Within rev-vdW-DF2, the reaction CH3CH(CH3)OH* → CH3CH(CH2)OH* + H* on Mo(110) (remark: not checked against measurements) is found to have a ΔE_rxn (species adsorbed separately) of -0.52 eV.
Within r2SCAN+rVV10, the etch step (*Ge)2(*GeH)SiH + H(g) → (*Ge)2SiH2 + *GeH• (H• breaking the Si-Ge dimer bond, from the Si side; Ge in place of three of the site's Si neighbours) on Si(100) 2×1 with both atoms of every dimer bearing one H (1.18 nm² supercell) (remark: not checked against measurements) is found to have an E(product) − E(separated reactants) of -1.44 eV.
the reaction SiF* + H* → HF* + Si* on Mo/Si-terminated tetragonal MoSi2(110) was studied in RPBE//rev-vdW-DF2 (remark: not checked against measurements), where its ΔE_rxn (species adsorbed separately) equals 1.04 eV.
Within r2SCAN+rVV10//rev-vdW-DF2, the reaction dmap* → CH3N(CH2)CH2CH(CH3)O* + H* on Ni-terminated δ-Ni2Si(100) (axes b < a < c) (dmap: 1-dimethylamino-2-propoxide) (remark: not checked against measurements) is found to have a ΔE_rxn (species adsorbed separately) of 0.38 eV.
Within optB88-vdW//r2SCAN+rVV10, the reaction HfCl4 → HfCl3* + Cl* at a full inhibitor layer of 2,2,6,6-tetramethyl-3,5-heptanedione (enol) (bound by Hthd + OH* → C11H19O2* + H2O; 1.7 per nm²) on a-HfO2 with an OH site density of 6.7 sites/nm² (surface cell area 1.19 nm²) (remark: not checked against measurements; in the adsorbed product the ligand only bridges to the surface; one patch of a glass that a learned potential made) is found to have an E(adsorbed products) − E(separated reactants) of -0.88 eV.
Within r2SCAN+rVV10, the reaction BuCN → C5H8N* + H* (by C-H scission; BuCN = pentanenitrile) on pristine W(110) (surface cell area 1.13 nm²) (remark: not checked against measurements) is found to have an E(adsorbed products) − E(separated reactants) of -4.50 eV.
The reaction [C5H7O2]* + MoO2Cl2 → Cl* + [C5H7O2]MoO2Cl at a full inhibitor layer of acetylacetone (enol) (bound by Hacac + NH2* → C5H7O2* + NH3; 3.4 per nm²) on amorphous Si3N4 with 4.3 NH2 and 4.3 NH per nm² (1.16 nm² cell) was studied in r2SCAN+rVV10 (remark: not checked against measurements; its edge-sharing tetrahedra may be unusually reactive; one patch of a glass that a learned potential made; the slab has a lower form), where its E(adsorbed products) − E(separated reactants) equals 0.10 eV and its ΔE, separated reactants → separated products equals -0.03 eV.
Within RPBE//rev-vdW-DF2, the reaction SiN(CH3)2* → N(CH3)2* + Si* on Si-terminated MnP-type RhSi(011) (axes b < a < c) (remark: not checked against measurements) is found to have a ΔE_rxn (species adsorbed separately) of -0.40 eV.
The reaction toluidine → C7H8N* + H* (by N-H scission; toluidine = p-toluidine) on pristine Ru(0001) (surface cell area 1.01 nm²) was studied in optB88-vdW//r2SCAN+rVV10 (remark: not checked against measurements), where its reaction energy from the separated reactants to the adsorbed products, with the surface annealed equals -2.84 eV.
Within rev-vdW-DF2//r2SCAN+rVV10, the etch step *Ti + *OH + HBr(g) → *Ti-Br + H2O(g) (HBr turning OH into H2O) on TiN(111), with a full layer of O in the places of the next N, and H on one O in three (0.93 nm² supercell) (remark: not checked against measurements) is found to have an E_rxn, isolated reactants to isolated products of 0.11 eV.
Within optB88-vdW//rev-vdW-DF2, the reaction Rh(acac)(CO)2* + O* → Rh(acac)(CO)* + CO2* on Rh(111) (acac: acetylacetonate) (remark: this method puts whole depositions too far uphill) is found to have a ΔE_rxn (species adsorbed separately) of 0.78 eV.
the reaction H2* + F* → HF* + H* on Si-terminated IrSi(011) (axes b < a < c) was studied in RPBE//rev-vdW-DF2 (remark: not checked against measurements), where its ΔE_rxn (species adsorbed separately) equals 1.04 eV.
The reaction O-[C4H12NSi]* + WCl5 → O-WCl4* + [C4H12NSi]Cl at a full inhibitor layer of bis(dimethylamino)dimethylsilane (bound by SiMe2(NMe2)2 + H* → SiC4H12N* + C2H7N; 1.8 per nm²) on amorphous Al2O3 with 7.2 OH per nm² (1.11 nm² cell) was studied in optB88-vdW//r2SCAN+rVV10 (remark: not checked against measurements; one patch of a glass that a learned potential made; the slab has a lower form), where its E(adsorbed products) − E(separated reactants) equals -1.33 eV and its ΔE, separated reactants → separated products equals -0.59 eV.
Within rev-vdW-DF2, the elementary step Al(CH3)2ClI* + TiI3* → Ti(CH3)I3* + Al(CH3)ClI* on Al-terminated Al3Ti(110) (remark: this method puts whole depositions too far uphill) is found to have a ΔE_rxn (species adsorbed separately) of -0.42 eV.
The reaction Si-O + HF → Si-F + H-O of one molecule with one Si-O bond in amorphous Hf2Si2O5N2 (lowest found in a search over such bonds) was studied in r2SCAN+rVV10 (remark: this method missed its lab check on reaction energies; a learned potential made the glass; the search is unsure in glasses with a metal; the attacked bond doesn't fully break), where its energy of reaction from the separated gas molecule and glass, negative when energetically favored equals -1.03 eV.
the reaction NH3* + O* → NH2* + OH* on Ni/Si-terminated NiSi(010) (axes b < a < c) was studied in r2SCAN+rVV10//rev-vdW-DF2 (remark: not checked against measurements), where its ΔE_rxn (species adsorbed separately) equals 0.15 eV.
the dissociation step NH(a) → H(a) + N(a) on TiAl(110) (γ phase, Al termination) was studied in r2SCAN+rVV10//rev-vdW-DF2 (remark: not checked against measurements; the slab's lower magnetic state isn't used), where its ΔE_rxn (species adsorbed separately) equals -0.80 eV.
Within r2SCAN+rVV10//rev-vdW-DF2, the surface reaction HCN(ads) → CH(ads) + N(ads) on C49-TiSi2(021) with Si termination (lattice parameters a < c < b) (remark: not checked against measurements) is found to have a ΔE_rxn (species adsorbed separately) of -1.34 eV.
the reaction Ta(CH3)3Cl2* → Ta(CH3)2Cl2* + CH3* on N-terminated ε-TaN(10-11) was studied in optB88-vdW//rev-vdW-DF2 (remark: this method puts whole depositions too far uphill), where its ΔE_rxn (species adsorbed separately) equals -1.08 eV.
Within optB88-vdW//rev-vdW-DF2, SiCl2I* → SiClI* + Cl* on Ru/Si-terminated RuSi(110) with the CsCl structure (remark: not checked against measurements) is found to have a ΔE_rxn (species adsorbed separately) of 0.69 eV.
Within ωB97M-V//r2SCAN+rVV10, the reaction O-H* + HfCl4 → O-HfCl3* + HCl at a full inhibitor layer of trimethoxy(propyl)silane (bound by Si(nPr)(OMe)3 + H* → SiC5H13O2* + CH4O; 2.8 per nm²) on amorphous SiO2 with 4.1 OH per nm² (1.45 nm² cell) (remark: not checked against measurements; one patch of a glass that a learned potential made; the slab has a lower form) is found to have an E(adsorbed products) − E(separated reactants) of -0.38 eV.
Within RPBE//rev-vdW-DF2, CH3C(O)CHC(C)O* → CH3C(O)CHCC* + O* on the Si-terminated CoSi2(111) surface (remark: not checked against measurements; the surface itself rearranges) is found to have a ΔE_rxn (species adsorbed separately) of 0.29 eV.
The reaction Si-O + HCl → Si-Cl + H-O of one molecule with one Si-O bond in OH-containing amorphous SiO2 (OH/Si molar ratio 1/6, cell composition Si36O75H6) (for one 1.61 Å Si–O bond chosen for its low-energy transition state, attacked Si coordinated by 4 O, leaving O by 2 Si, Si–O–Si angle 140°) was studied in r2SCAN on r2SCAN+rVV10 geometries (remark: the same calculation in r2SCAN+rVV10 missed its lab check on reaction energies; the glass is a bond-switching model), where its energy of reaction from the separated gas molecule and glass, negative when energetically favored equals 0.59 eV.
the reaction CO2* → CO* + O* on Al/Ni-terminated NiAl(110) precovered with 8.5 CO per nm² (supercell area of 0.94 nm²) was studied in rev-vdW-DF2 (remark: not checked against measurements; the surface itself rearranges), where its ΔE_rxn (species adsorbed separately) equals -0.31 eV.